DFT results

Crystal, Space group, System, Method, Remark, Result
Na2Mn2CS, #99, -, GGA-PBEsol, -, DOS within ~0.4 eV of EF 0.690 states/eV per atom; spin polarisation of the electronic states near the Fermi level -14.40 %; highest spin magnetic moment among all atomic sites 0.930 μB
Ag, #225, "neutral point defect C_i, supercell of 27 atoms", GGA-PBEsol, doubtful, DOS within ~0.4 eV of EF 0.306 states/eV per atom